Calculated properties

1. an interstitial O2 molecule in amorphous InGaZnO4 of low density (5.24 g/cm³), charge -1, as a superoxide ion, with O bonded to Zn at 2.18 Å, Zn at 2.42 Å, and O bonded to Zn at 2.09 Å: r²SCAN (remark: a learned potential made the glass) r(O–O) 1.341 Å, wavenumber of the highest harmonic normal mode of the defect in a frozen host 1120 1/cm, average Bader charge of those O atoms -0.41 e